{"formula": "PdV₂Te₆", "case": "Ir at the vanadium position (Ir_V) in a sheet, 1 in 6", "xc": "DFT-HSE06", "remark": "doubtful: the cells may be in different spin or electronic states, so their differences needn't come from the stated change", "substitution energy E_sub [eV]": -2.89}
{"formula": "Nb6Mo5Rh", "sg": "Immm", "case": "(001) surface, 6.8 Å film", "xc": "DFT-HSE06", "theoretical band gap Eg [eV]": 0.00}
{"formula": "Y₄ScAu₅", "sg": "No. 123", "case": "(110) surface plane, 4.9 Å film", "xc": "DFT-r2SCAN", "electron work function [eV]": 3.41}
{"formula": "ordered Sn₀.₃₇₅Ge₀.₆₂₅", "sg": "No. 8", "xc": "DFT-PBEsol", "near-Fermi-level density of states (DOS, window half-width ≈ 0.4 eV) [states/eV per atom]": 0.109}
{"formula": "Ni3Sn2Sb", "sg": "Cmcm", "case": "(110) surface, 11.8 Å film", "xc": "BEEF-vdW", "remark": "doubtful: it includes the strain energy of another functional's geometry", "surface energy [J m-2]": 1.14}
{"formula": "Ru₂CoAl₃", "sg": "No. 123", "case": "(101) surface plane, 8.4 Å film", "xc": "r2SCAN+SOC", "remark": "doubtful: it includes the strain energy of another functional's geometry", "surface energy [J m-2]": 2.66}
{"formula": "Sr₄MoVO₈", "sg": "No. 65", "case": "neutral Sr self-interstitial (Srᵢ), 28-atom cell", "xc": "DFT-r2SCAN", "largest host-atom relaxation distance [Å]": 0.427}
{"formula": "rubidium copper trichloride", "sg": "No. 139", "case": "neutral O at an interstitial site (Oᵢ), 30-atom cell", "xc": "optPBE-vdW", "total magnetic moment per cell [Bohr magnetons]": 0.049, "maximum spin magnetic moment on a single atom [Bohr magnetons]": 0.062}
{"formula": "Ag₂SnAsSe₄", "sg": "No. 1", "case": "neutral Se-site vacancy (V_Se) (next to 3 Ag, 1 As and 2 Sn), 32-atom cell", "xc": "DFT-r2SCAN", "average displacement of first-nearest-neighbor atoms away from the defect site [Å]": 0.024, "largest host-atom relaxation distance [Å]": 0.492}
{"formula": "ordered Sn₀.₁Si₀.₄Ge₀.₅", "sg": "No. 160", "xc": "TM", "near-Fermi-level density of states (DOS, window half-width ≈ 0.4 eV) [states/eV per atom]": 0.083}
{"formula": "Hf₄InN", "sg": "No. 10", "xc": "r2SCAN+rVV10", "remark": "doubtful: it includes the strain energy of another functional's geometry", "formation energy from the elements [eV/atom]": -0.80}
{"formula": "Zn₃S₂Se", "sg": "No. 186", "case": "neutral H at an interstitial site (Hᵢ), 48-atom cell", "xc": "HLE17", "theoretical max. energy gap near EF [eV]": 2.490, "theoretical ε(lowest unoccupied) − ε(highest occupied) [eV]": 0.000}
{"formula": "MnCoS₂", "sg": "No. 115", "case": "2D form, 1 layer", "xc": "TM", "electron work function [eV]": 4.89}
{"formula": "Y5AgIn4", "sg": "P4/mmm", "case": "(101) surface, 10.5 Å film", "xc": "r2SCAN+SOC", "surface energy [J m-2]": 1.25}
{"formula": "SrRhZnIn", "sg": "No. 160", "case": "neutral Rh on the In site (Rh_In), 32-atom cell", "xc": "DFT-HSE06", "remark": "doubtful: the average over energy may be far from the value at the Fermi level itself, and can even change the other way", "near-Fermi-level density of states (DOS, window half-width ≈ 0.4 eV) [states/eV per atom]": 0.464}
{"formula": "Nb₅BGe₃", "sg": "No. 193", "case": "Sb at the Ge position (Sb_Ge), 8.33% Sb", "xc": "DFT-r2SCAN", "unit-cell parameter a [Å]": 7.774, "c lattice constant [Å]": 5.354, "mean distance between the dopant and its 13 nearest neighbours [Å]": 2.962, "relative change in mean atomic volume [%]": 1.230}
{"formula": "Ba₂MgAu", "sg": "No. 160", "xc": "HISS", "near-Fermi-level density of states (DOS, window half-width ≈ 0.4 eV) [states/eV per atom]": 0.806}
{"formula": "ordered Mg₀.₈Zn₀.₂Se", "sg": "No. 160", "case": "(112̄0) surface plane, 8.3 Å film", "xc": "N12-SX", "IP [eV]": 6.55}
{"formula": "Cu3SbS4", "sg": "Pmn21", "case": "Li substituting for Cu (site 1 of 2), 1 in 12", "xc": "DFT-HSE06", "near-Fermi-level density of states (DOS, window half-width ≈ 0.4 eV) [states/eV per atom]": 0.004}
{"formula": "Pt₂Ni", "sg": "No. 139", "xc": "N12", "remark": "doubtful: it includes the strain energy of another functional's geometry", "formation energy from the elements [eV/atom]": -0.07}
{"formula": "In2PSb", "sg": "I-42d", "case": "(110) surface, 8.8 Å film", "xc": "HISS", "remark": "doubtful: it includes the strain energy of another functional's geometry", "surface energy [J m-2]": 0.59}
{"formula": "TaSn₃S₄Se₄", "sg": "No. 10", "case": "Br at the Se position (Br_Se) (next to 3 Sn), 1 in 8", "xc": "optB88-vdW", "near-Fermi-level density of states (DOS, window half-width ≈ 0.4 eV) [states/eV per atom]": 0.280}
{"formula": "Co5GeSi4", "sg": "P4/m", "case": "(110) surface, 13.6 Å film", "xc": "r2SCAN+rVV10", "electron work function [eV]": 4.69}
{"formula": "Sb₃Te₂", "sg": "No. 12", "xc": "DFT-r2SCAN", "average volume per atom [Å³ per atom]": 32.3}
{"formula": "ordered Ba₀.₅Sr₀.₂₅Ca₀.₂₅", "sg": "No. 216", "xc": "DFT-r2SCAN", "average volume per atom [Å³ per atom]": 56.2}
{"formula": "TaW₃Mo₄", "sg": "No. 47", "case": "vanadium at the Mo position (next to 8 W), 1 in 16", "xc": "DFT-r2SCAN", "unit-cell parameter a [Å]": 3.164, "b-axis lattice constant [Å]": 4.481, "c lattice constant [Å]": 8.967, "mean distance between the dopant and its 8 nearest neighbours [Å]": 2.725, "relative change in mean atomic volume [%]": -0.485}
{"formula": "pyrochlore lutetium stannate", "case": "La at the Lu position (La_Lu), 1 in 8", "xc": "MACE-MPA-0 (machine-learned potential)", "substitution energy E_sub [eV]": 0.21}
{"formula": "Bi₂Ge₃O₉", "sg": "No. 176", "case": "Si at the Ge position (Si_Ge), 1 in 6", "xc": "r2SCANh", "theoretical max. energy gap near EF [eV]": 4.510, "theoretical ε(lowest unoccupied) − ε(highest occupied) [eV]": 4.510}
{"formula": "Cu₂HgGeSTe₃", "sg": "No. 8", "xc": "PET-MAD-S 1.6 (machine-learned potential)", "average volume per atom [Å³ per atom]": 26.3}
{"formula": "MnFe₇", "sg": "No. 65", "case": "(100) surface plane, 6.9 Å film", "xc": "DFT-HSE06", "magnetic moment [μ_B/atom]": 3.04}
{"formula": "BaOsF₆", "sg": "No. 166", "case": "(112̄0) surface plane, 3.8 Å film", "xc": "r2SCAN+rVV10", "electron affinity [eV]": 4.46}
{"formula": "zirconium(IV) silicate", "sg": "No. 141", "case": "Na at the Si position (Na_Si), 1 in 6", "xc": "TM", "remark": "doubtful: it includes the strain energy of another functional's geometry", "substitution energy E_sub [eV]": 11.47}